Within r2SCANh, CuAgNb2O6 in P21 (remark: doubtful: it includes the strain energy of another functional's geometry) is found to have a ΔE_mix vs. P21/c CuNbO3 and P21/c AgNbO3 of 24.36 meV per atom.
CuAg3Nb4O12 in P1 was studied in PBEsol+U (remark: doubtful: it includes the strain energy of another functional's geometry), where its ΔE_mix vs. P21/c CuNbO3 and P21/c AgNbO3 equals 10.62 meV per atom.